GFN1-xTB (tight binding) predicts that Chevrel-phase NaMo6Se8 has a density of electronic states g(E) within roughly 0.4 eV on either side of the Fermi level of 0.898 states/eV per atom.
DFT (LDA) gives the V_Ge× defect in NbWGeSi3 (P4mm) (24-atom host supercell) a density of electronic states g(E) within roughly 0.4 eV on either side of the Fermi level of 0.441 states/eV per atom.